Simulation summary

formula; symmetry; system; functional; remark; result
CsTe2O6; #227; neutral hydrogen at an interstitial site, supercell of 36 atoms; HSE06; doubtful: the cells may differ in a second way, such as a distortion that only some of them made, so their differences needn't come from the stated change; DOS near E_F (about ±0.4 eV) 0.062 states/eV per atom
SbAsTe3; #62; phosphorus dopant on an arsenic site, on 1 of 8 sublattice sites; r2SCAN+rVV10; -; "calculated largest spacing between adjacent energy levels near the Fermi level 0.568 eV; calculated energy gap between occupied and unoccupied states 0.568 eV"
In3GaAl3P7; Imm2; neutral In-on-Al antisite (site 1 of 3), 28-atom cell; vdW-DF3-opt2; -; "calculated largest spacing between adjacent energy levels near the Fermi level 1.327 eV; calculated energy gap between occupied and unoccupied states 1.327 eV"
intermetallic MgSc2Pt2; #127; neutral native platinum interstitial, supercell of 30 atoms; PBEsol; -; DOS near E_F (about ±0.4 eV) 0.642 states/eV per atom
intermetallic Ti3Fe4Ga; #123; neutral vacancy on the titanium sublattice (14-fold site), supercell of 32 atoms; PBEsol; -; "mean radial displacement of the defect's first coordination shell (positive outward) -0.029 Å; maximum atomic displacement in the host lattice 0.120 Å"
La2Ir4GaSi3; P-4m2; neutral Ga-on-Si antisite (5-fold site), 30-atom cell, from the pure elements; r2SCAN+SOC; doubtful: it includes the strain energy of another functional's geometry; ΔE_f 0.80 eV
intermetallic TiAu3Zn3; #148; -; r2SCAN; "doubtful; without LO-TO splitting"; highest Γ-point phonon frequency 215 1/cm
Mg3CdZnS3Se2; #8; -; r2SCAN; -; "hole effective mass (harmonic mean over directions) 0.564 m_0; enthalpy of mixing ΔH_mix from the Cm end members Cd4ZnS3Se2 and Mg4ZnS3Se2 4.272 meV/atom"
lanthanum yttriate; #148; -; PBEsol; -; ΔH_f -3.50 eV/atom
InGa3P3As(11-20); #160; 9.9 Å thick film; r2SCAN+D4; -; CBM depth below vacuum 4.18 eV
K2AgBi; Cmcm; -; r2SCAN; -; "cell parameter a 10.63 Å; unit-cell parameter b 8.491 Å; cell length c 6.360 Å"
HfPtCuIn; F-43m; neutral B interstitial, 32-atom cell; BEEF-vdW; -; DOS near E_F (about ±0.4 eV) 0.371 states/eV per atom
intermetallic Ni4Co8Pd3Pt; #156; -; EAM (force field); -; elastic Debye temperature θ_D 342.3 K
ZrSnS3Se; #156; antimony dopant on a tin site (site 1 of 2), on 1 of 6 sublattice sites; LC-ωPBE; doubtful: the run may have ended in a false, metastable or unconverged electronic or spin state; "calculated largest spacing between adjacent energy levels near the Fermi level 0.477 eV; calculated energy gap between occupied and unoccupied states 0.000 eV; total spin moment m_s of the cell 0.500 μ_B; maximum site-projected spin moment 0.082 μ_B"
intermetallic Hf3PtCu2Zn3; #157; neutral copper-on-hafnium antisite defect, supercell of 27 atoms; r2SCAN; -; DOS near E_F (about ±0.4 eV) 0.603 states/eV per atom
intermetallic Fe2CoNi3(11-20); #164; 7.4 Å thick film; HSEsol; doubtful: the cells may be in different spin or electronic states, so their differences needn't come from the stated change; "DOS near E_F (about ±0.2 eV) 0.280 states/eV per atom; spin polarization near the Fermi level -3.14 %; maximum site-projected spin moment 3.427 μ_B"
intermetallic W2RuIr4Cu(11-20); #156; 4.1 Å thick film; r2SCAN+SOC; doubtful: it includes the strain energy of another functional's geometry; surface energy per unit area 3.03 J/m^2
intermetallic NbW3Mo2(110); #123; 8.9 Å thick film; r2SCAN+SOC; -; DOS near E_F (about ±0.2 eV) 0.617 states/eV per atom
Ni7Ge4 (nickel germanide); #187; -; r2SCAN; -; "cell parameter a 3.937 Å; cell length c 9.928 Å"
Zr3O (zirconium oxide); #167; (10-10) surface plane, 8.1 Å thick film; PBEsol; -; electron work function 3.16 eV
spinel magnesium orthogermanate; -; silicon dopant on an oxygen site, on 1 of 32 sublattice sites; SOGGA; -; calculated energy gap between occupied and unoccupied states 0.253 eV
intermetallic CaMg6Y2; #162; neutral native magnesium interstitial, supercell of 54 atoms; r2SCAN; -; maximum atomic displacement in the host lattice 1.579 Å
ZrICl; #12; sheet, 1L; r2SCAN+D3(BJ); -; ΔH_f -1.57 eV/atom
L12 TiIr3; #221; niobium dopant on a titanium site, on 1 of 8 sublattice sites; HSE06; -; substitutional energy 0.12 eV